Simulation summary

We ran DFT (r2SCAN) on Al2GaYO6 [R32, no. 155] (R32 configuration, 0% heteroatomic pairs) (remark: doubtful: it includes the strain energy of another functional's geometry) and found that its energy relative to the R32 order with 100% unlike pairs is -76.36 meV/atom.